Task: estimate the GGA-PBEsol result for InGa3Al2 (P4/mmm).
Answer: theoretical band gap 0.00 eV